Simulation summary

Crystal & Symmetry & Method & d ln M/d ln V & Bulk modulus (K) [GPa] \\
\hline
FePd2 & I4/mmm & r²SCAN & 0.13 & 169 \\
Sc2N & No. 186 & r²SCAN & 2.01 & 102 \\
MnTiTe4 & No. 12 & r2SCAN+rVV10 & 0.43 & 31.7 \\
CaCo2Ga3 & No. 191 & r²SCAN & 1.50 & 98.1 \\
CoRh & No. 187 & r²SCAN & 0.69 & 240 \\
Y4FeIn & C2/c & r²SCAN & 0.56 & 45.3 \\
BaCoSn & No. 129 & r2SCAN+rVV10 & 0.42 & 36.0 \\
Mg4Co7As6 & No. 229 & r²SCAN & 5.05 & 126 \\
BaSr3Pd & No. 36 & r2SCAN+rVV10 & -0.52 & 14.8 \\
Ti6NbZn5 & No. 65 & r²SCAN & 3.68 & 121 \\
Gd3Mn2C6 & P63/m & r²SCAN & 0.43 & 132 \\
TiVZn & No. 11 & r²SCAN & 3.10 & 112 \\
Fe4Pd5 & No. 139 & r²SCAN & 0.30 & 176 \\
Hf3Fe2Ni & No. 123 & r²SCAN & 2.64 & 153 \\
Co5Ni4 & No. 139 & r²SCAN & 0.43 & 224 \\
Sc5Mg4Zr & P4/mmm & r²SCAN & 0.97 & 53.5 \\
GdFeB4 & Pbam & r²SCAN & 0.63 & 188 \\
MnAgAuZn & No. 216 & r²SCAN & 0.29 & 116 \\
MoCo5 & No. 189 & r²SCAN & 1.53 & 219 \\
Ce6Mg23C & No. 225 & r²SCAN & 0.73 & 38.6 \\
TiFeIrIn & No. 216 & r²SCAN & 1.45 & 166 \\
FeB2 & Pmmn & r²SCAN & 4.85 & 274 \\
HfTiNb6 & Cmmm & r²SCAN & 16.2 & 153 \\
SrLaTi2O6 & No. 121 & r2SCAN+U & 0.48 & 190 \\